Task: estimate the r²SCAN result for interstitial He in Ti5Si3 in P63/mcm (most stable site, He next to 3 Ti).
Answer: d_min(He-Ti) 1.94 Å and distance between the He atom and the closest Ti site of the perfect lattice 1.86 Å